Simulation summary

| Formula | System | Method | Remark | Br 3d5/2 binding energy (referenced to the vacuum level of the adsorbate-free surface, calibrated to one measured line) [eV] |
|---|---|---|---|---|
| hydroxyl-terminated monoclinic HfO₂ (1̄11) (terminal OH: 2.3 nm⁻², bridging OH: 2.3 nm⁻², H₂O: 2.3 nm⁻²) | Br atom (bonded to Hf of the surface; accepting 2 H bonds from O) of reacted HBr (split into Br (on Hf) and H (on O)), coverage 0.76 per nm² | HSE06 ΔSCF on r2SCAN+rVV10 geometries | its lab check passed, but had no case like this; other products may be lower | 73.30 |